DFT results

Q: What does LDA on r2SCAN+rVV10 geometries give for an isolated slab with 6 metal-atom layers built from bulk P42/nmc Hf0.5Zr0.5O2 in the (101) orientation (indexed on a 3.6 × 3.6 × 5.2 Å cell, Hf and Zr in alternate planes, 1×2 cell, bare, doped with 1 Si for Hf per 90 Å² cell, dopants in the outermost cation layer at the face with the lower vacuum level before doping) (remark: the same calculation in r2SCAN+rVV10 missed its lab check)?
A: The segregation energy E_seg with respect to the middle of the film (negative values favor segregation) is 0.044 eV per Si.